DFT results

According to rev-vdW-DF2//r2SCAN+rVV10, the reaction SiMe2(nOct)(NMe2) → C12H28NSi* + H* (by C-H scission, with the H going to the surface's N; SiMe2(nOct)(NMe2) = (dimethylamino)dimethyl(octyl)silane) on bare TiN(100) (1.78 nm² cell) (remark: not checked against measurements) has a reaction energy (from the separated reactants to the adsorbed products) of -0.42 eV.